{"formula": "non-crystalline InGaZnO4 formed by cooling at 3 kelvin per picosecond", "case": "O atom (bonded to 2 In and 1 Ga; 2.92 Å from the defect) at an O vacancy holding one H (charge -1; as H on metal; the missing O was bonded to 2 In and 1 Ga; nearest metals Ga at 1.5 Å, In at 1.8 Å, In at 2.3 Å, Zn at 3.1 Å and Zn at 3.2 Å)", "xc": "HSE06 on r2SCAN geometries", "remark": "such values missed their lab check; a learned potential made the glass; it may ionize in a larger cell; metals trap two of the electrons, and in HSE06 such forms are almost never as stable as charge +1", "quadrupole coupling C_Q of ¹⁷O [MHz]": 4.29}
{"formula": "a-In–Ga–Zn–O with cation ratio In:Ga:Zn = 4:2:3", "case": "O atom (bonded to 3 In and 1 Zn; 3.88 Å from the defect) at interstitial H (charge -1; as a hydroxyl; nearest metals In at 2.4 Å, In at 2.5 Å, Ga at 2.9 Å, Ga at 2.9 Å and In at 3.1 Å)", "xc": "r2SCAN", "remark": "such values missed their lab check; a learned potential made the glass; it may ionize in a larger cell; metals trap two of the electrons, and in HSE06 such forms are almost never as stable as charge +1; includes a lasting rearrangement of the glass", "quadrupole coupling C_Q of ¹⁷O [MHz]": -2.33, "field-gradient asymmetry η": 0.59}
{"formula": "a-In–Ga–Zn–O with cation ratio In:Ga:Zn = 3:2:1", "case": "O atom (neighbours Ga at 1.92 Å (which has 5 O), In at 2.09 Å (5 O), In at 2.16 Å (6 O), In at 2.47 Å (5 O); 3.69 Å from the defect) at an O vacancy (charge +2; the missing O was bonded to 2 In and 2 Ga; nearest metals In at 2.2 Å, Ga at 2.2 Å, Ga at 2.3 Å, In at 2.4 Å and In at 3.0 Å)", "xc": "LAK on r2SCAN geometries", "remark": "such values missed their lab check; a learned potential made the glass; includes a lasting rearrangement of the glass", "quadrupole coupling C_Q of ¹⁷O [MHz]": 2.96, "field-gradient asymmetry η": 0.67}
{"formula": "In-Ga-O in the amorphous phase (In:Ga at. ratio 1:1)", "case": "O atom (bonded to 1 In and 2 Ga at 1.86 to 2.18 Å), melt-quench model no. 3, without defects", "xc": "r2SCAN", "remark": "such values missed their lab check; a learned potential made the glass", "quadrupole coupling C_Q of ¹⁷O [MHz]": 5.67, "field-gradient asymmetry η": 0.73}
{"formula": "Ga-Zn-O in the amorphous phase (Ga:Zn at. ratio 5:1)", "case": "O atom (bonded to 2 Ga and 1 Zn at 1.88 to 1.99 Å), melt-quench model no. 2, without defects", "xc": "r2SCAN", "remark": "such values missed their lab check; a learned potential made the glass", "quadrupole coupling C_Q of ¹⁷O [MHz]": 2.95, "field-gradient asymmetry η": 0.33}
{"formula": "In-Ga-O in the amorphous phase (In:Ga at. ratio 1:5)", "case": "O atom (bonded to 2 In and 2 Ga at 1.96 to 2.24 Å), melt-quench model no. 2, without defects", "xc": "LAK on r2SCAN geometries", "remark": "such values missed their lab check; a learned potential made the glass", "quadrupole coupling C_Q of ¹⁷O [MHz]": -2.85}
{"formula": "a-In–Ga–Zn–O with cation ratio In:Ga:Zn = 4:1:1", "case": "O atom (bonded to 4 In; 2.74 Å from the defect) at an O vacancy holding two H (charge 0; as two H on metals; the missing O was bonded to 3 In and 1 Zn; nearest metals In at 2.1 Å, In at 2.1 Å, In at 2.1 Å, In at 3.3 Å and In at 3.8 Å)", "xc": "HSE06 on r2SCAN geometries", "remark": "such values missed their lab check; a learned potential made the glass; includes a lasting rearrangement of the glass", "quadrupole coupling C_Q of ¹⁷O [MHz]": 1.41}
{"formula": "amorphous In-Ga-Zn oxide (In:Ga:Zn = 1:2:1)", "case": "O atom (bonded to 2 In, 1 Ga and 1 Zn at 1.90 to 2.47 Å), defect-free, quenched sample 3", "xc": "r2SCAN", "remark": "such values missed their lab check; a learned potential made the glass", "quadrupole coupling C_Q of ¹⁷O [MHz]": 2.38, "field-gradient asymmetry η": 0.31}
{"formula": "a-In–Ga–Zn–O with cation ratio In:Ga:Zn = 2:1:1", "case": "O atom (bonded to 1 In, 1 Ga and 1 Zn; 3.48 Å from the defect) at interstitial H (charge +1; as a hydroxyl; nearest metals Zn at 2.5 Å, In at 2.7 Å, In at 2.8 Å, In at 3.2 Å and In at 3.2 Å)", "xc": "HSE06 on r2SCAN geometries", "remark": "such values missed their lab check; a learned potential made the glass", "quadrupole coupling C_Q of ¹⁷O [MHz]": 5.89}
{"formula": "a-In–Ga–Zn–O with cation ratio In:Ga:Zn = 2:1:3", "case": "O atom (bonded to 2 In and 2 Zn; 2.65 Å from the defect) at an O vacancy holding one H (charge -1; as H on metal; the missing O was bonded to 1 In, 1 Ga and 2 Zn; nearest metals In at 1.9 Å, Ga at 1.9 Å, Zn at 2.4 Å, Zn at 2.4 Å and Zn at 3.4 Å)", "xc": "LAK on r2SCAN geometries", "remark": "such values missed their lab check; a learned potential made the glass; it may ionize in a larger cell; metals trap two of the electrons, and in HSE06 such forms are almost never as stable as charge +1", "quadrupole coupling C_Q of ¹⁷O [MHz]": 2.33}